Computed values

r2SCAN+rVV10 run on Nb4 cluster adsorbed on clean GaAs(110), energetically preferred flat adsorption geometry (remark: the flat form isn't level) finished: shortest Nb-Nb distance within the cluster = 2.56 Å, shortest distance to a surface As atom = 2.62 Å, net Bader charge on the cluster = 2.55 e, net Hirshfeld spin moment on the cluster = 0.1 μB, adhesion energy against the free cluster frozen in this shape (positive if bound) = 9.35 eV